Computed values

r²SCAN+rVV10 run on perovskite (SrTiO3)_8 containing 4 substitutional Ca at Sr positions, one quasi-random cell, (001) film at +3% biaxial strain, space group Pm (remark: not checked against measurements; for one orientation of the dopants) finished: mean bond distance around Sr = 2.695 Å, shortest bond distance involving strontium = 2.469 Å, effective coordination number (ECN) of strontium = 10.1, maximum deviation of strontium from its ideal crystallographic position = 0.25 Å, mean bond distance around Ca = 2.503 Å, shortest bond distance involving calcium = 2.339 Å
r²SCAN+rVV10 run on perovskite SrTiO3 with 1 Y for Sr and 1 Al for Ti in 8 formula units, one quasi-random cell, stress-free, space group P1 (remark: not checked against measurements) finished: mean bond distance around Sr = 2.695 Å, shortest bond distance involving strontium = 2.518 Å, effective coordination number (ECN) of strontium = 10.8, maximum deviation of strontium from its ideal crystallographic position = 0.10 Å, mean bond distance around Y = 2.497 Å, shortest bond distance involving yttrium = 2.357 Å
r²SCAN+rVV10 run on perovskite SrZrO3, (001) film at 0% biaxial strain, space group Pnma (remark: not checked against measurements) finished: mean bond distance around Sr = 2.672 Å, shortest bond distance involving strontium = 2.511 Å, effective coordination number (ECN) of strontium = 7.8, maximum deviation of strontium from its ideal crystallographic position = 0.18 Å, mean bond distance around Zr = 2.098 Å, shortest bond distance involving zirconium = 2.096 Å
r²SCAN+rVV10 run on (Ta, N) co-substituted perovskite SrHfO3 (1 Ta on Hf sites and 1 N on O sites per 8 formula units), relaxed to zero stress, lowest-energy configuration sampled, SG P1 (remark: not checked against measurements) finished: mean bond distance around Sr = 2.702 Å, shortest bond distance involving strontium = 2.492 Å, effective coordination number (ECN) of strontium = 8.5, maximum deviation of strontium from its ideal crystallographic position = 0.17 Å, mean bond distance around Hf = 2.078 Å, shortest bond distance involving hafnium = 2.060 Å
r²SCAN+rVV10 run on a (001) superlattice of perovskite SrTiO3 and SrSnO3, 1 and 1 cation planes in turn, stress-free, space group P1 (remark: not checked against measurements; its symmetry isn't settled) finished: mean bond distance around Sr = 2.725 Å, shortest bond distance involving strontium = 2.514 Å, effective coordination number (ECN) of strontium = 10.2, maximum deviation of strontium from its ideal crystallographic position = 0.12 Å, mean bond distance around Ti = 1.955 Å, shortest bond distance involving titanium = 1.907 Å
r²SCAN+rVV10 run on Zr-doped Sr3Ti2O7 (Ruddlesden-Popper phase, 1 Ti replaced per 2 formula units), cell and ions fully relaxed at 0 GPa, C2 (remark: not checked against measurements) finished: mean bond distance around Sr = 2.688 Å, shortest bond distance involving strontium = 2.449 Å, effective coordination number (ECN) of strontium = 9.1, maximum deviation of strontium from its ideal crystallographic position = 0.12 Å, mean bond distance around Zr = 2.067 Å, shortest bond distance involving zirconium = 2.057 Å
r²SCAN+rVV10 run on perovskite modification of SrTiO3, (110) film at -2% biaxial strain, space group Imm2 (remark: not checked against measurements) finished: mean bond distance around Sr = 2.702 Å, shortest bond distance involving strontium = 2.565 Å, effective coordination number (ECN) of strontium = 11.3, maximum deviation of strontium from its ideal crystallographic position = 0.02 Å, mean bond distance around Ti = 1.938 Å, shortest bond distance involving titanium = 1.920 Å
r²SCAN+rVV10 run on perovskite-type SrTiO3 co-doped on the Ti sublattice with 1 Mg and 2 Nb per 8 formula units, relaxed to zero stress, lowest-energy configuration sampled, SG P1 (remark: not checked against measurements; its symmetry isn't settled) finished: mean bond distance around Sr = 2.737 Å, shortest bond distance involving strontium = 2.569 Å, effective coordination number (ECN) of strontium = 11.0, maximum deviation of strontium from its ideal crystallographic position = 0.10 Å, mean bond distance around Mg = 2.047 Å, shortest bond distance involving magnesium = 2.035 Å
r²SCAN+rVV10 run on perovskite (SrTiO3)_4 containing 1 substitutional Hf at Ti positions, P4 phase, epitaxially strained in the (001) plane to match LaNiO3 (remark: not checked against measurements; for one orientation of the dopants) finished: mean bond distance around Sr = 2.673 Å, shortest bond distance involving strontium = 2.515 Å, effective coordination number (ECN) of strontium = 10.1, maximum deviation of strontium from its ideal crystallographic position = 0.12 Å, mean bond distance around Hf = 2.042 Å, shortest bond distance involving hafnium = 2.020 Å
r²SCAN+rVV10 run on perovskite-type SrTiO3 co-doped on the Sr sublattice with 1 La and 1 Li per 8 formula units, lowest arrangement found, stress-free, space group Amm2 (remark: not checked against measurements) finished: mean bond distance around Sr = 2.714 Å, shortest bond distance involving strontium = 2.473 Å, effective coordination number (ECN) of strontium = 11.0, maximum deviation of strontium from its ideal crystallographic position = 0.14 Å, mean bond distance around Li = 2.195 Å, shortest bond distance involving lithium = 2.164 Å
r²SCAN+rVV10 run on Ruddlesden-Popper Sr4Ti3O10, (001) film at 0% biaxial strain, space group Cmce (remark: not checked against measurements; its symmetry isn't settled) finished: mean bond distance around Sr = 2.705 Å, shortest bond distance involving strontium = 2.474 Å, effective coordination number (ECN) of strontium = 10.3, maximum deviation of strontium from its ideal crystallographic position = 0.02 Å, mean bond distance around Ti = 1.951 Å, shortest bond distance involving titanium = 1.946 Å
r²SCAN+rVV10 run on perovskite SrHfO3 with 2 Y for Hf and 1 O vacancy in 8 formula units, lowest arrangement found, stress-free, space group Pm (remark: not checked against measurements) finished: mean bond distance around Sr = 2.665 Å, shortest bond distance involving strontium = 2.417 Å, effective coordination number (ECN) of strontium = 7.4, maximum deviation of strontium from its ideal crystallographic position = 0.30 Å, mean bond distance around Hf = 2.086 Å, shortest bond distance involving hafnium = 2.062 Å
r²SCAN+rVV10 run on perovskite (SrZrO3)_8 containing 4 substitutional Ca at Sr positions, one quasi-random cell, stress-free, space group Pm (remark: not checked against measurements) finished: mean bond distance around Sr = 2.602 Å, shortest bond distance involving strontium = 2.451 Å, effective coordination number (ECN) of strontium = 7.2, maximum deviation of strontium from its ideal crystallographic position = 0.25 Å, mean bond distance around Ca = 2.487 Å, shortest bond distance involving calcium = 2.338 Å
r²SCAN+rVV10 run on Sn-doped Sr2TiO4 (Ruddlesden-Popper phase, 1 Ti replaced per 4 formula units), P4/m structure at its equilibrium lattice parameters (remark: not checked against measurements) finished: mean bond distance around Sr = 2.673 Å, shortest bond distance involving strontium = 2.425 Å, effective coordination number (ECN) of strontium = 8.5, maximum deviation of strontium from its ideal crystallographic position = 0.07 Å, mean bond distance around Sn = 2.025 Å, shortest bond distance involving tin = 2.007 Å
r²SCAN+rVV10 run on perovskite SrTiO3 with 1 Zn for Ti and 2 Ta for Ti in 4 formula units, lowest arrangement found, stress-free, space group P1 (remark: not checked against measurements) finished: mean bond distance around Sr = 2.728 Å, shortest bond distance involving strontium = 2.509 Å, effective coordination number (ECN) of strontium = 10.2, maximum deviation of strontium from its ideal crystallographic position = 0.12 Å, mean bond distance around Ta = 1.978 Å, shortest bond distance involving tantalum = 1.928 Å
r²SCAN+rVV10 run on perovskite modification of SrTiO3, (110) film clamped to the lattice of CaRuO3, space group Imm2 (remark: not checked against measurements) finished: mean bond distance around Sr = 2.701 Å, shortest bond distance involving strontium = 2.563 Å, effective coordination number (ECN) of strontium = 11.3, maximum deviation of strontium from its ideal crystallographic position = 0.02 Å, mean bond distance around Ti = 1.937 Å, shortest bond distance involving titanium = 1.919 Å
r²SCAN+rVV10 run on (111)-oriented SrTiO3/CaTiO3 perovskite superlattice, 1 and 1 cation planes in turn, stress-free, space group Pmn21 (remark: not checked against measurements) finished: mean bond distance around Sr = 2.663 Å, shortest bond distance involving strontium = 2.464 Å, effective coordination number (ECN) of strontium = 10.3, maximum deviation of strontium from its ideal crystallographic position = 0.07 Å, mean bond distance around Ca = 2.536 Å, shortest bond distance involving calcium = 2.420 Å
r²SCAN+rVV10 run on Ba-doped Sr3Ti2O7 (Ruddlesden-Popper phase, 2 Sr replaced per 2 formula units), stress-free I4/mmm cell, most stable atomic arrangement found (remark: not checked against measurements) finished: mean bond distance around Sr = 2.654 Å, shortest bond distance involving strontium = 2.469 Å, effective coordination number (ECN) of strontium = 8.5, maximum deviation of strontium from its ideal crystallographic position = 0.03 Å, mean bond distance around Ba = 2.816 Å, shortest bond distance involving barium = 2.780 Å
r²SCAN+rVV10 run on perovskite SrHfO3 with 1 substitutional Mg_Hf and 1 V_O in 8 formula units, relaxed to zero stress, lowest-energy configuration sampled, SG P1 (remark: not checked against measurements) finished: mean bond distance around Sr = 2.692 Å, shortest bond distance involving strontium = 2.493 Å, effective coordination number (ECN) of strontium = 8, maximum deviation of strontium from its ideal crystallographic position = 0.20 Å, mean bond distance around Hf = 2.066 Å, shortest bond distance involving hafnium = 1.889 Å
r²SCAN+rVV10 run on perovskite SrTiO3 with 1 Hf for Ti in 4 formula units, (001) film at -1% biaxial strain, space group P4 (remark: not checked against measurements; functionals give different space groups; for one orientation of the dopants) finished: mean bond distance around Sr = 2.731 Å, shortest bond distance involving strontium = 2.565 Å, effective coordination number (ECN) of strontium = 10.7, maximum deviation of strontium from its ideal crystallographic position = 0.11 Å, mean bond distance around Hf = 2.053 Å, shortest bond distance involving hafnium = 2.049 Å
r²SCAN+rVV10 run on (110)-oriented SrTiO3/BaTiO3 perovskite superlattice, repeat unit of 3 + 1 cation layers, cell fully relaxed in Pm symmetry (remark: not checked against measurements) finished: mean bond distance around Sr = 2.760 Å, shortest bond distance involving strontium = 2.703 Å, effective coordination number (ECN) of strontium = 11.9, maximum deviation of strontium from its ideal crystallographic position = 0.08 Å, mean bond distance around Ba = 2.803 Å, shortest bond distance involving barium = 2.740 Å
r²SCAN+rVV10 run on perovskite SrSnO3, (110) film at 0% biaxial strain, space group Pnma (remark: not checked against measurements; functionals give different space groups) finished: mean bond distance around Sr = 2.672 Å, shortest bond distance involving strontium = 2.509 Å, effective coordination number (ECN) of strontium = 8.4, maximum deviation of strontium from its ideal crystallographic position = 0.16 Å, mean bond distance around Sn = 2.057 Å, shortest bond distance involving tin = 2.055 Å
r²SCAN+rVV10 run on Ruddlesden-Popper Sr2ZrO4, stress-free, space group P42/ncm (remark: not checked against measurements) finished: mean bond distance around Sr = 2.614 Å, shortest bond distance involving strontium = 2.400 Å, effective coordination number (ECN) of strontium = 6.3, maximum deviation of strontium from its ideal crystallographic position = 0.14 Å, mean bond distance around Zr = 2.090 Å, shortest bond distance involving zirconium = 2.070 Å
r²SCAN+rVV10 run on perovskite-type SrTiO3 co-doped on the Ti sublattice with 1 Sc and 1 Nb per 8 formula units, relaxed to zero stress, lowest-energy configuration sampled, SG P1 (remark: not checked against measurements; functionals give different space groups) finished: mean bond distance around Sr = 2.729 Å, shortest bond distance involving strontium = 2.511 Å, effective coordination number (ECN) of strontium = 10.8, maximum deviation of strontium from its ideal crystallographic position = 0.14 Å, mean bond distance around Ti = 1.951 Å, shortest bond distance involving titanium = 1.856 Å